Crystal & Space group & Case & Theory & Remark & ΔE_sub [eV] \\
\hline
Ba2Pd6BAs & R-3m & substitutional P impurity at the B site (P_B), 1 in 4 & DFT-PBEsol & - & -1.11 \\
Co3Ni & P6_3/mmc & substitutional Pt impurity at the Ni site (Pt_Ni), 1 in 6 & DFT-HSE06 & doubtful: it includes the strain energy of another functional's geometry & -0.77 \\
Nb2AsP & C2 & Si substituting for P (site 2 of 2), 1 in 9 & DFT-r2SCAN & - & 1.59 \\
WRu12 & Im-3 & substitutional Au impurity at the Ru site (Au_Ru), 1 in 24 & mBEEF & doubtful: it includes the strain energy of another functional's geometry & 0.44 \\